Calculated properties

* bare RuAl(110), surface Ru atom (bonded to H, 6 Al and 4 Ru; 0.1 Å above the adsorbate-free surface's top heavy atom) beside reacted MeSH (split into CH3S (on Ru) and H (on Ru)), coverage 1.00 per nm²: r2SCAN ΔSCF on r2SCAN+rVV10 geometries (remark: its lab check passed, but had no case like this; other products may be lower) Ru 3d5/2 CLS relative to the substrate component -0.05 eV, initial-state component of the Ru 3d5/2 binding energy shift with respect to the substrate line 0.05 eV, core-hole screening contribution to the Ru 3d5/2 BE shift relative to the substrate signal -0.10 eV